HSE06 run on interstitial oxygen in amorphous gallium zinc oxide (Ga:Zn = 5:1), site that at defect charge 0 hosts a peroxo group, with two O–Ga bonds of 1.93 and 1.95 Å from one O and two of 2.02 and 2.04 Å from the other (remark: a learned potential made the glass; not checked against measurements, and a related check on crystals missed; a single hole may be bound too weakly; one site in one model; includes a lasting rearrangement of the glass) finished: effective correlation energy U = -0.57 eV
DD-PBE0 run on O_i in low-density a-InGaZnO4 (ρ = 5.53 g/cm³), site that forms a peroxide in charge state 0, with O–In bond lengths of 2.29 and 2.29 Å for one O and 2.12, 2.22 and 2.31 Å for the other (remark: a learned potential made the glass; not checked against measurements, and a related check on crystals missed; a single hole may be bound too weakly; one site in one model) finished: effective correlation energy U = -0.36 eV
r²SCAN run on an O vacancy near the interface of Al2O3 on GaN(0001), 2.9 Å into the amorphous Al2O3 from interface 2, the N face, (000-1), of GaN against Al2O3, at a site bonded to 3 Al (remark: one site in one model; includes a wider rearrangement of the stack; a lower structure may be missing; the same calculation in HSE06 missed its lab check) finished: effective correlation energy U (charge +1) = -0.46 eV
HISS run on interstitial H near the interface of nitrided SiO2 on 4H-SiC(11-20), 3.8 Å inside a-SiO2 from interface 2, coordinated by 1 N (q = +1) or 1 Si (q = -1) (remark: one site in one model; its depth differs with its charge; the same calculation in HSE06 missed its lab check) finished: effective correlation energy U (charge 0) = -2.48 eV
HISS run on interface between SiO2 and Si(111), Si dangling bond (backed by three Si, a centre of the Pb family) near the interface, 0.8 Å from interface 2 on the Si side (remark: one site in one model; the same calculation in HSE06 failed its lab check) finished: effective correlation energy U (charge 0) = 1.11 eV
HSE06 run on O interstitial in amorphous In-Ga-Zn-O (In:Ga:Zn = 3:1:1), at a site where it rests at charge 0 as a peroxide ion, with O bonded to Zn at 2.00 Å, In at 2.19 Å, In at 2.21 Å, and O bonded to In at 2.33 Å, In at 2.42 Å, Zn at 2.50 Å, In at 2.55 Å (remark: a learned potential made the glass; not checked against measurements, and a related check on crystals missed; a single hole may be bound too weakly; one site in one model) finished: effective correlation energy U = -0.29 eV
r²SCAN run on interstitial O near the interface of amorphous Al2O3 on amorphous InGa3Zn2O8, 1.2 Å into the amorphous Al2O3 from interface 2, bonded to 1 Ga + 1 O + 1 Zn at charge +2, bonded to 2 Al + 1 Zn at charge -2 (remark: one site in one model; not converged with the cell's size; its depth differs with its charge; the same calculation in HSE06 missed its lab check) finished: effective correlation energy U (charge 0) = 1.76 eV
HSE06 run on an interstitial O2 molecule in amorphous Ga-Zn oxide (Ga:Zn = 2:1), at a site beside a void where it rests at charge 0 as a triplet O2 molecule, with O bonded to Zn at 2.44 Å, and O bonded to no metal (remark: a learned potential made the glass; not checked against measurements, and a related check on crystals missed; one site in one model) finished: effective correlation energy U = 0.22 eV
r²SCAN run on an interstitial O2 molecule in amorphous In-Ga oxide (In:Ga = 2:1), at a site beside a void where it rests at charge 0 as a triplet O2 molecule, with O bonded to no metal, and O bonded to no metal (remark: a learned potential made the glass; not checked against measurements, and a related check on crystals missed; one site in one model; includes a lasting rearrangement of the glass) finished: effective correlation energy U = -0.39 eV
HISS run on V_O near the a-Al2O3/a-InGaZn4O7 interface, z = 0.2 Å into a-InGaZn4O7 (z = 0 at interface 2), bonding neighbors: 1 Al, 1 In, 1 Zn (remark: one site in one model; a lower structure may be missing; the same calculation in HSE06 missed its lab check) finished: effective correlation energy U (charge +1) = -0.96 eV
TASK run on a Si vacancy near the interface of SiO2 on Si0.75Ge0.25(001) strained to Si, 4.8 Å into the Si0.75Ge0.25 from interface 2, at a site bonded to 1 Ge + 3 Si (remark: one site in one model; a nearby site is lower; a lower state of another sort isn't counted; the same calculation in HSE06 missed its lab check) finished: effective correlation energy U (charge 0) = 0.77 eV
HISS run on N-vacancy defect near the interface between Si3N4 and Si(001), layer: amorphous Si3N4, distance from interface 1: 3.2 Å, bonded atoms: 3 Si (remark: one site in one model; the defect moves or rebonds away from this site; the same calculation in HSE06 missed its lab check) finished: effective correlation energy U (charge 0) = -0.11 eV
HSE06 run on O vacancy near the monoclinic-HfO2(001)/amorphous-SiO2 interface, 3.4 Å into monoclinic HfO2 from interface 1, site bonded to 3 Hf (remark: one site in one model; this method missed its lab check) finished: effective correlation energy U (charge -1) = -0.26 eV
DD-PBE0 run on O interstitial in amorphous In-Ga-Zn-O (In:Ga:Zn = 2:1:1), peroxide site, bond lengths at q = 0: O–In 2.12 and 2.22 Å on one end, O–Zn 2.01 Å and O–In 2.16 Å on the other (remark: a learned potential made the glass; not checked against measurements, and a related check on crystals missed; a single hole may be bound too weakly; one site in one model) finished: effective correlation energy U = -1.23 eV
TASK run on interface-adjacent O vacancy for o-Hf0.5Zr0.5O2(100) on a-SiO2, in orthorhombic Hf0.5Zr0.5O2, 1.8 Å from interface 2, at a mixed 1Hf/2Zr coordinated site (remark: one site in one model; not converged with the cell's size; the same calculation in HSE06 missed its lab check) finished: effective correlation energy U (charge +1) = 0.19 eV
HSE06 run on defect of charge +2 consisting of holes self-trapped as a peroxide in an amorphous oxide of indium, gallium and zinc in the atomic ratio 1:2:1, in the few-Å vicinity of a VBM O atom, initially threefold coordinated (Ga 1.78 Å, Zn 1.96 Å, In 2.02 Å) (remark: a learned potential made the glass; not checked against measurements, and a related check on crystals missed; a single hole may be bound too weakly; one site in one model; includes a lasting rearrangement of the glass) finished: effective correlation energy U = -0.68 eV
TASK run on near-interface hydrogen interstitial in a-HfO2/ML-MoS2, 0.3 Å into the monolayer MoS2 from interface 1, bonded to 1 O at charge +1, bonded to 1 Hf at charge -1 (remark: one site in one model; its depth differs with its charge; the same calculation in HSE06 missed its lab check) finished: effective correlation energy U (charge 0) = -2.61 eV
TASK run on missing As atom near the interface of Al2O3 on In0.5Ga0.5As(001) terminated by cations, in In0.5Ga0.5As, 4.8 Å from Al2O3/In0.5Ga0.5As interface 2, lower cation-terminated In0.5Ga0.5As(001) face, site coordinated by 2 Ga and 2 In (remark: one site in one model; the same calculation in HSE06 missed its lab check) finished: effective correlation energy U (charge +2) = -0.66 eV
HSE06 run on HfO2/SiO2 on Si(110), Si dangling bond (backed by three Si, a centre of the Pb family) near the interface, 0.9 Å into the Si from interface 4, the lower (110) face of Si against SiO2 (remark: one site in one model; this method failed its lab check) finished: effective correlation energy U (charge 0) = 0.84 eV
HSE06 (relaxed in HSE06) run on interstitial O in amorphous In-Ga-Zn oxide (In:Ga:Zn = 2:1:2), at a site where it rests at charge 0 as a peroxide ion, with O bonded to Zn at 2.10 Å, In at 2.20 Å, In at 2.21 Å, and O bonded to In at 2.28 Å, In at 2.41 Å, In at 2.51 Å (remark: a learned potential made the glass; not checked against measurements, and a related check on crystals missed; one site in one model) finished: effective correlation energy U = -0.77 eV
DD-PBE0 run on interstitial O in amorphous Ga2O3, at a site where it rests at charge 0 as a peroxide ion, with O bonded to Ga at 1.92 Å, Ga at 2.08 Å, and O bonded to Ga at 1.89 Å, Ga at 2.10 Å (remark: a learned potential made the glass; not checked against measurements, and a related check on crystals missed; a single hole may be bound too weakly; one site in one model; includes a lasting rearrangement of the glass) finished: effective correlation energy U = -0.52 eV
HSE06 (relaxed in HSE06) run on O interstitial in amorphous In-Ga-Zn-O (In:Ga:Zn = 3:2:1), at a site where it rests at charge 0 as a peroxide ion, with O bonded to Ga at 1.93 Å, In at 2.28 Å, and O bonded to In at 2.25 Å (remark: a learned potential made the glass; not checked against measurements, and a related check on crystals missed; one site in one model; includes a lasting rearrangement of the glass; a lower form of another sort isn't counted) finished: effective correlation energy U = -1.80 eV
r²SCAN run on an interstitial O2 molecule in amorphous In-Ga-Zn oxide (In:Ga:Zn = 1:1:2), at a site beside a void where it rests at charge 0 as a triplet O2 molecule, with O bonded to no metal, and O bonded to no metal (remark: a learned potential made the glass; not checked against measurements, and a related check on crystals missed; one site in one model) finished: effective correlation energy U = 0.64 eV
HISS run on O vacancy in the near-interface region of SiO2 on polar-face GaN, interface 1 between GaN (Ga face, (0001)) and amorphous SiO2, 0.7 Å into the SiO2, mixed site with 2 Ga and 1 Si neighbours (remark: one site in one model; includes a wider rearrangement of the stack; the same calculation in HSE06 missed its lab check) finished: effective correlation energy U (charge -1) = 0.50 eV